Simulation summary

Calculations on Ge$_5$Te$_6$ (C2/m) with PET-OMAD-S (machine-learned potential) yield a V/N of 26 Å³/atom.

With r²SCAN, we obtain for a Ta substitutional on Hf (site 1 of 3) in ordered Hf$_{0.6}$Ti$_{0.4}$Se$_{1.8}$Te$_{0.2}$ (P3m1) (1 out of 9) (remark: doubtful: it includes the strain energy of another functional's geometry) a substitutional energy of 2.2 eV.

With HSE06, we obtain for the (100) surface of Pb3Sn2SeTe4 (Imm2) (8.9 Å film) an EA of 3.7 eV.

With r²SCAN, we obtain for a (11$\bar{2}$0)-oriented ordered Al$_{0.5}$Ga$_{0.5}$N surface (P3m1) (slab thickness = 7.9 Å) an average nearest-neighbor distance of 1.860 Å, a separation of the film's two opposite outermost atomic planes of 6.437 Å and a closest atom–atom distance of 1.771 Å.

Calculations on a (101)-oriented Nb$_8$Ru surface (I4/mmm) (slab thickness = 12.3 Å) with GAM (remark: doubtful: it includes the strain energy of another functional's geometry) yield a surface energy of 3.1 J m⁻².

Calculations on a neutral Pt-on-Au antisite in Pt5Au4 (I4/mmm) (27-atom cell) with MVS (remark: doubtful) yield a D(E) averaged from about 0.4 eV below to about 0.4 eV above E$_F$ of 0.798 states/eV per atom.

Calculations on a (100)-oriented PSb$_2$Y$_3$ surface (I4/mmm) (slab thickness = 10.5 Å) with LDA yield an electron work function of 4.1 eV.

Calculations on a S substitutional on I (next to 3 Cs, 1 In and 2 Rb) in Cs$_2$I$_4$InRb (P2/m) (1 out of 16) with PBEsol yield a cell spin magnetic moment of 1 Bohr magnetons and a largest on-site spin moment of 0.208 Bohr magnetons.